First-principles data

Be5Al13C4N11 [P3m1] | r2SCAN+rVV10 | ΔEf -1.18 eV atom⁻¹
BaMn2OTe2 [Imm2] | HSE06 | theoretical electronic band gap 2.61 eV
rhombohedral MoNS [R-3m], temperature: 300 | r2SCAN+rVV10 | isotropic average of the lattice thermal conductivity tensor at room temperature without isotopic disorder (phonon Boltzmann equation, r2SCAN meta-GGA) 83.87 W/(m K) | four-phonon (4ph) share of scattering among the phonons responsible for heat transport at room temperature from the Peierls–Boltzmann equation in r2SCAN 1.1 % | thermal-conductivity-weighted median phonon mean free path at room temperature from r2SCAN BTE calculations 164.2 nm
3R-copper aluminum oxide, temperature: 300 | r²SCAN | phonon thermal conductivity κph in the direction where it is highest, from the Boltzmann equation with r2SCAN at room temperature 74.93 W/(m K) | isotropic average of the lattice thermal conductivity tensor at room temperature without isotopic disorder (phonon Boltzmann equation, r2SCAN meta-GGA) 63.40 W/(m K) | four-phonon (4ph) share of scattering among the phonons responsible for heat transport at room temperature from the Peierls–Boltzmann equation in r2SCAN 9.5 % | thermal-conductivity-weighted median phonon mean free path at room temperature from r2SCAN BTE calculations 82.8 nm | lattice thermal conductivity along [001] at room temperature obtained by solving the BTE with r2SCAN force constants 74.93 W/(m K); vs observed: thermal conductivity = 3.5 W/(m K) (delafossite, 298 K, bulk material)
orthorhombic Cs2WSe2S2 [Pnma] | r²SCAN | magnetization M 0.00 Bohr magnetons per atom
trigonal WO2F [P3_121] | r2SCAN, from the optical spectrum | ħω_p (Drude) 4.20 eV
trigonal ordered CuTaTe0.5Se1.5 [P3m1] | r²SCAN | D_calc 9.02 g/cm^3 | ΔE vs. competing phases 135 meV atom⁻¹ | atomisation energy per atom 4.68 eV atom⁻¹
trigonal Cs2Hg2ZnSnSb4 [P3m1] | HSE06 | D_calc 5.95 g/cm^3 | ΔE vs. competing phases 73 meV atom⁻¹
La2ZnGaN2 [P4mm] | r²SCAN | D_calc 6.78 g/cm^3 | ΔE vs. competing phases 90 meV atom⁻¹ | atomisation energy per atom 4.65 eV atom⁻¹ | electronic DOS g(EF) 0.24 per eV per atom
monoclinic Mg4CrS5 [C2/m] | r²SCAN | maximum local magnetic moment 3.44 μ_B | magnetization 0.00 T | energetic preference for ferromagnetism over the lowest-lying alternative ordering -16 meV per magnetic atom
Bi2O2Te [I4/mmm], (112) surface | r²SCAN | ionisation energy 4.69 eV
cubic Ni5Be4Si4 [P-43m] | r²SCAN | shear elastic modulus 59 GPa | Young's modulus of elasticity 159 GPa